Calculated properties

Compound, Symmetry, Case, Method, Remark, Result
gaseous Rh(Me-amd)(C2H4)2, -, "Me-amd: N,N'-dimethylacetamidinato", ωB97M-V//PBE0-D3(BJ), -, ground-state spin multiplicity 1
AlI adsorbed on Al-terminated theta-CuAl2(001), -, -, rev-vdW-DF2, -, shortest bond from adsorbate Al to surface Cu 2.62 Å; shortest bond from adsorbate Al to surface Al 2.67 Å; shortest bond from adsorbate I to surface Al 2.82 Å; Al-I bond length within the adsorbate 2.80 Å
3C-silicon carbide, F-43m, point defect In_Si, HSE06, a further charge may be stable; not checked against measurements, highest stable charge 0.00 e; lowest stable charge -1 e
amorphous SiO2 with 4.1 Si-CH3 per nm², -, "etch step (*O)3Si(CH3) + HF(g) + H2O(g) → (*O)3SiF + CH4(g) + H2O(g) (HF replacing CH3, with H2O as the proton's relay), at a site where one Si atom starts bonded to O at 1.62, O at 1.64, O at 1.67, C at 1.85 Å, 1.45 nm² cell", r2SCAN+rVV10, this method missed its lab check on barriers; a lower path may exist; may include the release of crowding strain; one patch of a glass that a learned potential made; one site of one small amorphous model, activation barrier (from the adsorbed state) 2.20 eV; transition-state energy (relative to the separated reactants) 1.18 eV; reverse barrier (from the adsorbed products) 3.29 eV
an isolated pair of neutral H and La atoms, -, "lowest electronic state found, spin-unrestricted", scalar-relativistic ωB97M-V, unlike r2SCAN's, net number of unpaired spins (0.125 Å apart) 0.00; net number of unpaired spins (1.4 Å apart) 0.00; net number of unpaired spins (1.5 Å apart) 0.00; net number of unpaired spins (1.6 Å apart) 0.00
gas-phase reaction e + CoBr2 → CoBr + Br⁺ + 2e, -, -, r2SCAN-D4//ωB97X-D3(BJ), not checked against measurements, thermochemical threshold energy at 0 K 15.56 eV
single F-for-O substitution in an amorphous oxide with cation composition In:Ga:Zn = 1:1:4, -, averaged over sites, HSE06 (relaxed in HSE06), "a learned potential made the glass; not checked against measurements; some of its traps are shallow in r2SCAN, and may ionise in a larger cell", transition level below conduction band (+1/-1) -0.70 eV
gas-phase reaction SiFI3 → SiFI + I2, -, -, rev-vdW-DF2//PBE0-D3(BJ), the same calculation in ωB97M-V missed its lab check on main-group barriers, activation enthalpy at 298 K (one step) 266.6 kJ/mol
"single Ta adatom on bare θ-TaN(0001), ending in Ta", -, not reacted with the substrate, r2SCAN+rVV10, this method missed its lab check; the program warned about an electronic state; the slab's magnetism may be an artefact, binding energy against the free atom (positive if bound) 7.05 eV
ligand redistribution MoOF4(g) + Si2H6(g) → MoH(O)F3(g) + SiH3SiH2F(g), -, -, transition-state theory with Eckart tunneling on r2SCAN-D4//ωB97X-D3(BJ) (ωB97X-V for some structures), not checked against measurements, "log10 of the rate constant in cm³ molecule⁻¹ s⁻¹ (100 °C, high-pressure limit) -25.6; log10 of the rate constant in cm³ molecule⁻¹ s⁻¹ (200 °C, high-pressure limit) -23.1; log10 of the rate constant in cm³ molecule⁻¹ s⁻¹ (300 °C, high-pressure limit) -21.5; log10 of the rate constant in cm³ molecule⁻¹ s⁻¹ (400 °C, high-pressure limit) -20.3"
Pt_1 on clean GaAs(110), -, including reactions with the surface, r2SCAN+rVV10, "this method missed its lab check; it reacts with the surface, and a lower structure may well be missing", binding energy against the free atom (positive if bound) 5.07 eV
Al2O3/In0.5Ga0.5As(001) with the substrate ending in a cation plane, -, mean line of the regular Ga atoms inside the In0.5Ga0.5As in a stack, HSE06 ΔSCF, one small model of the interface; the alloy is an ordered stand-in, "difference of the Ga 2p binding energy from that of gaseous GaCl3 (the solid's counted from the valence band maximum of In0.5Ga0.5As, and the gas's from the vacuum level) -9.54 eV"
MgO, Fm-3m, "in tension along [111], other stresses relaxed", r2SCAN, -, "transverse strain (perpendicular to the load and to [1-10], at 1% tensile strain) -0.1 %; transverse strain (perpendicular to the load and to [1-10], at 2.5% tensile strain) -0.3 %; transverse strain (perpendicular to the load and to [1-10], at 5% tensile strain) -0.5 %; transverse strain (perpendicular to the load and to [1-10], at 7.5% tensile strain) -0.7 %; transverse strain (perpendicular to the load and to [1-10], at 10% tensile strain) -0.8 %; transverse strain (perpendicular to the load and to [1-10], at 12.5% tensile strain) -0.8 %"
TiO2 in the rutile structure with Ga on 2 of the Ti sites and Li on 2 of the interstitial sites in 8 formula units, -, "lowest-energy configuration found, relaxed to zero stress, space group C2, parent rutile axes with a ≤ b", r2SCAN+rVV10, this method missed its lab check; functionals give different forms of the rutile cell; undoped rutile TiO2 comes out much too soft, soft-mode frequency along a 152 cm-1; soft-mode frequency along b 152 cm-1; soft-mode frequency along c 125 cm-1; soft-mode share of the ionic permittivity along a 0.11; soft-mode share of the ionic permittivity along b 0.14; soft-mode share of the ionic permittivity along c 0.20
layered hexagonal (held flat) AlN with Zn on 25% of the cation sites and W on 8.33% of the cation sites, -, "stress-free, one quasi-random Al32Zn12W4N48 cell", r2SCAN, "not checked against measurements; a structure wasn't relaxed in its final electronic state; an electronic state is unsure; a structure has almost no gap, so the k-mesh may be too coarse", energy relative to the wurtzite phase 219.5 meV per formula unit
gaseous BClBr, -, name: bromochloroboron, ωB97X-D3(BJ), -, harmonic wavenumber (mode 1 of 3 in ascending order) 230 cm-1; harmonic wavenumber (mode 2 of 3 in ascending order) 626 cm-1; harmonic wavenumber (mode 3 of 3 in ascending order) 961 cm-1
amorphous TiO2 with 4.1 OH per nm², -, "reaction O-H* + MoCl5 → O-MoCl4* + HCl at a full inhibitor layer of aniline (bound by aniline + OH* → C6H6N* + H2O; 2.7 per nm²), 1.46 nm² cell", rev-vdW-DF2//r2SCAN+rVV10, not checked against measurements; one patch of a glass that a learned potential made, reaction energy (from the separated reactants to the separated products) 0.03 eV
a-InZnO (In:Zn = 5:1), -, "O atom (bonded to 3 In and 1 Zn; 2.63 Å from the defect) at an O vacancy holding two H (charge 0; as two H on metals; the missing O was bonded to 4 In and 1 Zn; nearest metals Zn at 1.7 Å, In at 2.4 Å, In at 2.6 Å, In at 2.7 Å and In at 2.7 Å)", HSE06 on r2SCAN geometries, such values missed their lab check; a learned potential made the glass, quadrupole coupling C_Q of ¹⁷O -1.72 MHz
tetragonal ZrO2 in P42/nmc with La at 6.25% and Ti at 3.12% of the cation sites and O vacancies at 1.56% of the O sites for charge neutrality, -, "zero pressure, one Zr29La2TiO63 SQS", PBEsol, the same calculation in r2SCAN+rVV10 missed its lab check, energy relative to the polar Pca21 phase -12.9 meV per formula unit
gaseous TaCl(OMe), -, name: chloro(methoxo)tantalum, ωB97M-V//ωB97X-D3(BJ), a ground state's spin is unsure, Ta 6s share of the extra electron's orbital in the relaxed anion 66 %; Ta 5d share of the extra electron's orbital in the relaxed anion 27 %; share of the extra electron's orbital in the relaxed anion that lies outside the free atoms' occupied shells 6 %; root-mean-square radius of the extra electron's orbital in the relaxed anion 2.3 Å
baddeleyite-type hafnium oxide, -, "point defect Co_i, spin state with total moment 2 μB for defect charge +3 and 1 μB for defect charge +2", HISS, -, mass-weighted displacement ΔQ between the charge states (+3/+2) 1.88 amu^½ Å; largest displacement of an atom between the charge states (+3/+2) 0.06 Å
hydroxylated wurtzite ZnO(0001) with a bridging OH density of 5.6 × 10¹⁴ cm⁻², -, "O atom (in C2H3O2; bonded to C, and to Zn of the surface; one of 2 alike) of reacted acetic acid (split into C2H3O2 (on Zn) and H (on O)), coverage = 0.92/nm2", r2SCAN+rVV10, the slab has an unscreened polarization field; other products may be lower, bond length O-C 1.26 Å; bond length O-Zn (to the surface) 2.05 Å; height above the adsorbate-free surface's top heavy atom 0.8 Å
KRh2As2, I4/mmm, relaxed using the r2SCAN functional, PBEsol, -, "product ρλ of resistivity and mean free path (constant mean free path, along a) 17.6 ×10⁻¹⁶ Ω m²; product ρλ of resistivity and mean free path (constant mean free path, along c) 104 ×10⁻¹⁶ Ω m²; product ρλ of resistivity and mean free path (constant mean free path, from the conductivity's mean over directions) 24.3 ×10⁻¹⁶ Ω m²"
pristine TiN(100), -, "MoCl5 adsorbed on a full inhibitor layer of pivalic acid (bound by tBuCOOH → C5H9O2* + ½ H2; 3.9 per nm²), less one molecule per cell,, slab cell with a surface area of 1.78 nm²", transition-state theory on r2SCAN+rVV10, "not checked against measurements; each molecule is taken to wait as the bound ion; the adsorbed precursor is ionized, so this holds only at about one per cell; with estimated vibrations", Arrhenius activation energy of molecular desorption (400 °C) 1.61 eV; log10 of the prefactor of molecular desorption in s⁻¹ (400 °C) 16.8; log10 of the rate constant of molecular desorption in s⁻¹ (250 °C) 1.3; log10 of the rate constant of molecular desorption in s⁻¹ (400 °C) 4.8; log10 of the rate constant of molecular desorption in s⁻¹ (550 °C) 6.9